Computed values

| Crystal | Method | Nb-C distance (reacting bond in the first reactant) [Å] | Nb-C Mayer bond order (reacting bond in the first reactant) | Hirshfeld charge on the Nb in the first reactant [e] | Al-C distance (reacting bond in the second reactant) [Å] | Al-C Mayer bond order (reacting bond in the second reactant) | Hirshfeld charge on the Al in the second reactant [e] |
|---|---|---|---|---|---|---|---|
| gas-phase ligand exchange NbCp(CO)4 + Al(CH3)3 → Nb(CH3)(CO)4 + Al(CH3)2Cp | ωB97X-D3(BJ) | 2.38 | 1.92 | 0.33 | 1.96 | 1.05 | 0.59 |